At the TPSS level, CaMg3Rh4N4 (space group I-42m) (remark: doubtful: it includes the strain energy of another functional's geometry) shows an energy relative to the composition-weighted average of CaRhN and MgRhN in their P42/mmc forms of 0.508 meV per atom.